Calculated properties

## thermal atomic layer deposition of ScSi on the Sc/Si-terminated ScSi(010) surface (axes c < a < b) using ScI3, followed by Si2Cl6 and then H2, doses: 10 Pa for 2 s then 100 Pa for 10 s then 100 Pa for 10 s, with 5 s purges
a mean-field microkinetic model on rev-vdW-DF2 (worse than guessing on published processes) results
remark: this model missed its lab check; the model has no silicide that is richer in Si; some by-products' volatility is assumed; no growth of ScSi, with solid ScCl3 favoured; that may be false, as this functional puts deposition too far uphill; growth may be false, as a reactant would probably just condense
net growth per cycle (GPC) of Sc at 100 °C: 0.00 atoms/nm²
net growth per cycle (GPC) of Sc at 200 °C: 0.00 atoms/nm²